At the r2SCAN shifted to the HSE06 gap level, Mg<sub>2</sub>PH [R-3m] shows a real part of the refractive index at 589 nm with the electric field perpendicular to c of 2.40 and a refractive index along the c axis at 589 nm of 2.14. According to r2SCAN meta-GGA, Zn3Ga [I4/mmm] has a calculated energy gap of 0.0 eV. At the r2SCAN meta-GGA level, K<sub>5</sub>AmMo<sub>4</sub>O<sub>16</sub> [P2/m] shows a Bader partial charge averaged over K sites of 0.88 e, a Bader partial charge averaged over Am sites of 2.21 e, a Bader partial charge averaged over Mo sites of 2.69 e and a Bader partial charge averaged over O sites of -1.09 e. At the r2SCAN+rVV10 level, C<sub>10</sub>H<sub>10</sub>O<sub>6</sub> [P-1] shows a VB1–VB2 splitting of 1.08 eV. According to r2SCAN+U, FeScO<sub>3</sub> [P6<sub>3</sub>/mmc] has an atomic volume of 11 Å3/atom. According to r2SCAN meta-GGA, SmNiSi<sub>2</sub> [Cmcm] has an ε<sub>2</sub>^inter(0.5 eV) of 33, an ε<sub>2</sub>^inter(0.75 eV) of 20, an ε<sub>2</sub>^inter(1 eV) of 15, an ε<sub>2</sub>^inter(1.25 eV) of 16, an ε<sub>2</sub>^inter(1.5 eV) of 18 and an ε<sub>2</sub>^inter(2 eV) of 18. At the r2SCAN meta-GGA level, Ca<sub>4</sub>IrSn<sub>8</sub> [Pmm2] shows a number of electrons in occupied 5d states per Ir atom of 8.3, a centroid of the occupied Ir 5d PDOS (E<sub>F</sub> = 0) of -2.92 eV, a number of electrons in occupied 5s states per Sn atom of 1.6, a centroid of the occupied Sn 5s PDOS (E<sub>F</sub> = 0) of -7.15 eV, a number of electrons in occupied 5p states per Sn atom of 2.9 and a centroid of the occupied Sn 5p PDOS (E<sub>F</sub> = 0) of -2.53 eV. According to r2SCAN+rVV10, C<sub>6</sub>H<sub>2</sub>F<sub>4</sub> (tetrafluorobenzene) [C2/c] has a Bader partial charge averaged over C sites of 0.41 e, a Bader partial charge averaged over H sites of 0.12 e and a Bader partial charge averaged over F sites of -0.67 e.